Calculated properties

Calculations on Mn3VSb2(PO4)6 [R3, #146] with r2SCAN+U yield a mean Mn Bader volume of 9.2 Å³, a mean V Bader volume of 6.8 Å³, a mean Sb Bader volume of 20.5 Å³, a mean P Bader volume of 2.8 Å³ and a mean O Bader volume of 15.6 Å³.
Calculations on C6H13Cl2Fe2NO11 [Cc] with r2SCAN+U+rVV10 yield a mean N Bader volume of 13.4 Å³, a mean H Bader volume of 4.0 Å³, a mean Fe Bader volume of 8.1 Å³, a mean C Bader volume of 6.5 Å³, a mean O Bader volume of 16.3 Å³ and a mean Cl Bader volume of 33.3 Å³.
With r2SCAN+rVV10, we obtain for KTaSe3 [P63mc] a mean K Bader volume of 22.4 Å³, a mean Ta Bader volume of 13.2 Å³ and a mean Se Bader volume of 34.2 Å³.
Calculations on Cs2Sn3I8 [C2/m, #12] with r2SCAN+rVV10 yield a mean Cs Bader volume of 40.4 Å³, a mean Sn Bader volume of 25.5 Å³ and a mean I Bader volume of 53.6 Å³.
With DFT-r2SCAN, we obtain for NbMnCo2 [Fm-3m, #225] a mean Nb Bader volume of 13.5 Å³, a mean Mn Bader volume of 11.7 Å³ and a mean Co Bader volume of 13.9 Å³.
With r2SCAN+rVV10, we obtain for SrPb2US6 [R3] a mean Sr Bader volume of 19.1 Å³, a mean Pb Bader volume of 25.7 Å³, a mean U Bader volume of 17.6 Å³ and a mean S Bader volume of 31.5 Å³.
Calculations on VOF2 [P31, #144] with r2SCAN+U yield a mean V Bader volume of 7.0 Å³, a mean O Bader volume of 14.8 Å³ and a mean F Bader volume of 13.8 Å³.
With r2SCAN+rVV10, we obtain for C18H10F4N2O5Zn [P-1, #2] a mean N Bader volume of 13.6 Å³, a mean H Bader volume of 5.1 Å³, a mean Zn Bader volume of 10.1 Å³, a mean C Bader volume of 9.0 Å³, a mean O Bader volume of 16.9 Å³ and a mean F Bader volume of 15.4 Å³.
With DFT-r2SCAN, we obtain for Ti4SnO10 [P-1, #2] a mean Ti Bader volume of 6.9 Å³, a mean Sn Bader volume of 9.6 Å³ and a mean O Bader volume of 12.4 Å³.
With DFT-r2SCAN, we obtain for LaPt2Ge2 [P21/c] a mean La Bader volume of 20.9 Å³, a mean Pt Bader volume of 22.7 Å³ and a mean Ge Bader volume of 15.6 Å³.
Calculations on CaRu2Zn2C [P4/mmm, #123] with DFT-r2SCAN yield a mean Ca Bader volume of 13.4 Å³, a mean Ru Bader volume of 17.1 Å³, a mean Zn Bader volume of 16.6 Å³ and a mean C Bader volume of 10.5 Å³.
With DFT-r2SCAN, we obtain for Pt6ZnGa8 [R-3, #148] a mean Pt Bader volume of 21.4 Å³, a mean Zn Bader volume of 11.6 Å³ and a mean Ga Bader volume of 13.0 Å³.
Calculations on BaIrPdGe2 [I-4m2, #119] with DFT-r2SCAN yield a mean Ba Bader volume of 26.9 Å³, a mean Ir Bader volume of 22.9 Å³, a mean Pd Bader volume of 19.0 Å³ and a mean Ge Bader volume of 20.8 Å³.
With r2SCAN+rVV10, we obtain for Ba3P2O [Pbam, #55] a mean Ba Bader volume of 26.4 Å³, a mean P Bader volume of 31.8 Å³ and a mean O Bader volume of 16.7 Å³.
Calculations on Ti6Fe5Ir [Immm, #71] with DFT-r2SCAN yield a mean Ti Bader volume of 9.7 Å³, a mean Fe Bader volume of 16.1 Å³ and a mean Ir Bader volume of 22.8 Å³.
Calculations on CoPd5Se12 [C2/m, #12] with r2SCAN+rVV10 yield a mean Co Bader volume of 10.3 Å³, a mean Pd Bader volume of 15.5 Å³ and a mean Se Bader volume of 23.4 Å³.
Calculations on Sc3NiIr2 [Cmmm, #65] with DFT-r2SCAN yield a mean Sc Bader volume of 9.9 Å³, a mean Ni Bader volume of 18.8 Å³ and a mean Ir Bader volume of 24.7 Å³.
Calculations on La3O3(PO4) [C2/m, #12] with DFT-r2SCAN yield a mean La Bader volume of 19.5 Å³, a mean P Bader volume of 2.8 Å³ and a mean O Bader volume of 15.5 Å³.
Calculations on CrN [Pmmn, #59] with DFT-r2SCAN yield a mean Cr Bader volume of 9.4 Å³ and a mean N Bader volume of 13.0 Å³.
With DFT-r2SCAN, we obtain for Na2TiSb2S6 [C2/m, #12] a mean Na Bader volume of 9.6 Å³, a mean Ti Bader volume of 9.3 Å³, a mean Sb Bader volume of 19.3 Å³ and a mean S Bader volume of 30.6 Å³.
With DFT-r2SCAN, we obtain for Y6AgIn [I4/mmm] a mean Y Bader volume of 25.9 Å³, a mean Ag Bader volume of 33.3 Å³ and a mean In Bader volume of 38.7 Å³.
Calculations on NiPtZn2 [P4/mmm, #123] with DFT-r2SCAN yield a mean Ni Bader volume of 11.9 Å³, a mean Pt Bader volume of 18.6 Å³ and a mean Zn Bader volume of 10.7 Å³.
Calculations on C12H12CoN8O2 [P21/c, #14] with r2SCAN+rVV10 yield a mean Co Bader volume of 9.3 Å³, a mean C Bader volume of 9.7 Å³, a mean O Bader volume of 15.4 Å³, a mean N Bader volume of 13.2 Å³ and a mean H Bader volume of 5.1 Å³.
With r2SCAN+rVV10, we obtain for CsK2PbCl5 [Immm, #71] a mean Cs Bader volume of 42.9 Å³, a mean K Bader volume of 22.4 Å³, a mean Pb Bader volume of 22.3 Å³ and a mean Cl Bader volume of 37.2 Å³.
Calculations on Y6AgSi2S14 [P1, #1] with DFT-r2SCAN yield a mean Ag Bader volume of 16.0 Å³, a mean Y Bader volume of 14.5 Å³, a mean Si Bader volume of 5.3 Å³ and a mean S Bader volume of 26.2 Å³.
With DFT-r2SCAN, we obtain for La2AlP3 [C2/c] a mean La Bader volume of 22.5 Å³, a mean Al Bader volume of 6.0 Å³ and a mean P Bader volume of 31.8 Å³.
Calculations on Ca2YMgO [P4/mmm, #123] with DFT-r2SCAN yield a mean Ca Bader volume of 16.3 Å³, a mean Y Bader volume of 27.3 Å³, a mean Mg Bader volume of 44.3 Å³ and a mean O Bader volume of 16.4 Å³.
Calculations on Cu3Co9O16 [Cm, #8] with r2SCAN+U yield a mean Cu Bader volume of 9.6 Å³, a mean Co Bader volume of 7.9 Å³ and a mean O Bader volume of 10.3 Å³.
With DFT-r2SCAN, we obtain for Na3Tl3FeO8 [C2/m, #12] a mean Na Bader volume of 8.3 Å³, a mean Tl Bader volume of 16.5 Å³, a mean Fe Bader volume of 7.3 Å³ and a mean O Bader volume of 15.1 Å³.
Calculations on TlBaNpS4 [I4mm] with r2SCAN+rVV10 yield a mean Tl Bader volume of 32.7 Å³, a mean Ba Bader volume of 29.2 Å³, a mean Np Bader volume of 17.4 Å³ and a mean S Bader volume of 32.1 Å³.
Calculations on Ag2Zn7 [Cmcm, #63] with DFT-r2SCAN yield a mean Ag Bader volume of 17.8 Å³ and a mean Zn Bader volume of 13.8 Å³.
With DFT-r2SCAN, we obtain for La2InGa3 [Fmmm, #69] a mean La Bader volume of 24.9 Å³, a mean In Bader volume of 28.9 Å³ and a mean Ga Bader volume of 24.6 Å³.